First-principles data

Task: estimate the r2SCAN meta-GGA result for monoclinic MgVF$_5$ (C2/c, no. 15).
Answer: largest spin moment on one atom 1.858 μB